With WC, we obtain for monoclinic SnBe2GeP2As2 [C2] (remark: doubtful: it includes the strain energy of another functional's geometry) an excess enthalpy over a mechanical mixture of I212121 BeSnPAs and I212121 BeGePAs of 10.09 meV atom⁻¹.